metal-ferroelectric-metal stack of (111)-oriented Pca2_1 Hf0.5Zr0.5O2 and Pt(111) electrodes at zero bias, 6 cation planes thick, ordered alloy, fcc Pt strained to fit the film, abrupt single-domain model, polarization counted from cubic fluorite, with Nb in place of all the outermost cations and 1/2 O added for each outermost cation at its top interface, polarized away from the top interface, planes counted from the interface that the polarization points away from
functional: r²SCAN+rVV10
remark: not checked against measurements; an electrode reconstructed
LDOS at E_F (cation plane 1): 0.054 per eV per cation
LDOS at E_F (cation plane 2): 0.0018 per eV per cation
LDOS at E_F (cation plane 3): 8.8e-05 per eV per cation
LDOS at E_F (cation plane 4): 0.00016 per eV per cation
LDOS at E_F (cation plane 5): 0.0032 per eV per cation
LDOS at E_F (cation plane 6): 0.044 per eV per cation

(001)-oriented polar orthorhombic Hf0.5Zr0.5O2 (space group Pca2_1) between short-circuited (110)-oriented tungsten electrodes, 8 cation planes thick, ordered alloy, bcc W strained to fit the film, abrupt single-domain model, polarization counted from cubic fluorite, with Mo in place of all the outermost cations and 1 O added for each outermost cation at its top interface, polarized toward the top interface, planes counted from the interface that the polarization points away from
functional: r²SCAN+rVV10
remark: not checked against measurements
LDOS at E_F (cation plane 1): 0.096 per eV per cation
LDOS at E_F (cation plane 2): 0.0055 per eV per cation
LDOS at E_F (cation plane 3): 0.00028 per eV per cation
LDOS at E_F (cation plane 4): 2.3e-05 per eV per cation
LDOS at E_F (cation plane 5): 9.3e-05 per eV per cation
LDOS at E_F (cation plane 6): 0.0013 per eV per cation

RuAl/Hf0.5Zr0.5O2/RuAl capacitor (polar Pca2_1 (001) film, (110) electrodes, short-circuited), 8 cation planes thick, ordered alloy, CsCl-type RuAl strained to fit the film, abrupt single-domain model, polarization counted from cubic fluorite, with 1/2 O removed for each outermost cation at its top interface, polarized toward the top interface, planes counted from the interface that the polarization points away from
functional: r²SCAN+rVV10
remark: not checked against measurements
LDOS at E_F (cation plane 1): 0.077 per eV per cation
LDOS at E_F (cation plane 2): 0.0037 per eV per cation
LDOS at E_F (cation plane 3): 0.00030 per eV per cation
LDOS at E_F (cation plane 4): 2.5e-05 per eV per cation
LDOS at E_F (cation plane 5): 5.9e-05 per eV per cation
LDOS at E_F (cation plane 6): 0.00092 per eV per cation

short-circuited TiB2/wz-Ga0.67Sc0.33N/TiB2 heterostructure (Ti-terminated electrodes, all layers (0001)-oriented), 8 cation planes thick, ordered alloy with zigzag chains of the rarer cation, AlB2-type TiB2 strained to fit the film, single domain, planes counted from the interface that the polarization points away from
functional: r²SCAN+rVV10
remark: not checked against measurements; the electrode is strained by up to 5.3%; an interface reacted
LDOS at E_F (cation plane 1): 0.19 per eV per cation
LDOS at E_F (cation plane 2): 0.074 per eV per cation
LDOS at E_F (cation plane 3): 0.0085 per eV per cation
LDOS at E_F (cation plane 4): 0.0017 per eV per cation
LDOS at E_F (cation plane 5): 0.00069 per eV per cation
LDOS at E_F (cation plane 6): 0.0054 per eV per cation

wurtzite Al0.67Sc0.33N(0001) film sandwiched between two Mo(110) electrodes under short-circuit boundary conditions, 8 cation planes thick, ordered alloy with zigzag chains of the rarer cation, bcc Mo strained to fit the film, single domain, with 1/3 F added for each outermost cation at its top interface, polarized toward the top interface, planes counted from the interface that the polarization points away from
functional: r²SCAN+rVV10
remark: not checked against measurements
LDOS at E_F (cation plane 1): 0.040 per eV per cation
LDOS at E_F (cation plane 2): 0.0043 per eV per cation
LDOS at E_F (cation plane 3): 0.00056 per eV per cation
LDOS at E_F (cation plane 4): 7.8e-05 per eV per cation
LDOS at E_F (cation plane 5): 0.00013 per eV per cation
LDOS at E_F (cation plane 6): 0.00067 per eV per cation

(001)-oriented polar orthorhombic HfO2 (space group Pca2_1) between short-circuited (110)-oriented molybdenum electrodes, 8 cation planes thick, bcc Mo strained to fit the film, abrupt single-domain model, polarization counted from cubic fluorite, with 1/2 O removed and 1/2 N added for each outermost cation at its top interface, polarized toward the top interface, planes counted from the interface that the polarization points away from
functional: r²SCAN+rVV10
remark: not checked against measurements
LDOS at E_F (cation plane 1): 0.11 per eV per cation
LDOS at E_F (cation plane 2): 0.0065 per eV per cation
LDOS at E_F (cation plane 3): 0.00033 per eV per cation
LDOS at E_F (cation plane 4): 3e-05 per eV per cation
LDOS at E_F (cation plane 5): 7.9e-05 per eV per cation
LDOS at E_F (cation plane 6): 0.00096 per eV per cation

metal-ferroelectric-metal stack of (111)-oriented Pca2_1 ZrO2 and Pd(111) electrodes at zero bias, 6 cation planes thick, fcc Pd strained to fit the film, abrupt single-domain model, polarization counted from cubic fluorite, planes counted from the interface that the polarization points away from
functional: r²SCAN+rVV10
remark: not checked against measurements
LDOS at E_F (cation plane 1): 0.032 per eV per cation
LDOS at E_F (cation plane 2): 0.0020 per eV per cation
LDOS at E_F (cation plane 3): 0.00011 per eV per cation
LDOS at E_F (cation plane 4): 0.00013 per eV per cation
LDOS at E_F (cation plane 5): 0.0022 per eV per cation
LDOS at E_F (cation plane 6): 0.034 per eV per cation

ferroelectric t-BaTiO3(001) (P4mm) between (001)-oriented aluminum plates with no voltage across them, 16 cation planes thick, ending in TiO2 below and BaO above, fcc Al strained to fit the film, started as one domain, polarized toward the top interface, polarity named as it started, planes counted from the interface that the polarization points away from
functional: r²SCAN+rVV10
remark: not checked against measurements; the film split into two opposed domains, so its polarization and field are only means; an electrode reconstructed
LDOS at E_F (cation plane 1): 0.87 per eV per cation
LDOS at E_F (cation plane 2): 0.012 per eV per cation
LDOS at E_F (cation plane 3): 0.61 per eV per cation
LDOS at E_F (cation plane 4): 0.0080 per eV per cation
LDOS at E_F (cation plane 5): 0.61 per eV per cation
LDOS at E_F (cation plane 6): 0.0097 per eV per cation

wurtzite Al0.86B0.14N(0001) slab between two WSi2(110) contacts held at equal potential, 8 cation planes thick, ordered alloy with zigzag chains of the rarer cation, tetragonal WSi2 strained to fit the film, single domain, planes counted from the interface that the polarization points away from
functional: r²SCAN+rVV10
remark: not checked against measurements; an interface reacted
LDOS at E_F (cation plane 1): 0.0088 per eV per cation
LDOS at E_F (cation plane 2): 0.00098 per eV per cation
LDOS at E_F (cation plane 3): 9.1e-05 per eV per cation
LDOS at E_F (cation plane 4): 1.2e-05 per eV per cation
LDOS at E_F (cation plane 5): 3.1e-05 per eV per cation
LDOS at E_F (cation plane 6): 0.00038 per eV per cation